When C3Si2Sn5 (space group No. 8) is calculated with optB86b-vdW, the calculated band gap is 0.00 eV.
When CuHgLiS4Sn (space group No. 82) is calculated with PBE0, the calculated band gap is 2.15 eV.
When AgCa2IO6 (space group No. 146) is calculated with GW (G0W0 from HSE06), the calculated band gap is 4.02 eV.
When AgCOsY2 (space group No. 123) is calculated with HISS, the calculated band gap is 0.00 eV.
When BeSe3Zn2 (space group No. 44) (in the unit cell of BeZn2S3) is calculated with DSH, the calculated band gap is 3.56 eV.
We ran DSH on GaLuNb2O8 (space group No. 8) and found that its calculated band gap is 6.14 eV.
When MnNi3S4 (space group No. 215) ((110) biaxial strain, ε = -0.75%) is calculated with HSE06, the calculated band gap is 0.00 eV.
When AgB2CuS2Se2 (space group No. 5) is calculated with HISS, the calculated band gap is 3.07 eV.
We ran PBEsol on MnTi4 (space group No. 87) (in the unit cell of Ti4Mo) and found that its calculated band gap is 0.00 eV.
As measured, unstrained GeO2 (rutile, P42/mnm) has a band gap of 4.6 eV. We ran r²SCAN on rutile germanium oxide (space group No. 136) ((110) biaxial strain, ε = -1%) and found that its calculated band gap is 2.67 eV.
When I5In4Li (space group No. 166) is calculated with HSE06, the calculated band gap is 1.62 eV.
When ClLi2RbSe (space group No. 107) is calculated with HSE06, the calculated band gap is 3.83 eV.
We ran HSE06 on Co2Lu2Mn (space group No. 71) (remark: doubtful: it relaxed to a cell whose proportions differ from the given one's by over 8%) and found that its calculated band gap is 0.00 eV.
When Lu2MgOY (space group No. 123) is calculated with HSEsol, the calculated band gap is 0.00 eV.
We ran r²SCAN on AgMgSn2Sr (space group No. 119) (ε_[001] = -3%, uniaxial) and found that its calculated band gap is 0.00 eV.
We ran LDA on GeMoO2 (space group No. 166) and found that its calculated band gap is 0.00 eV.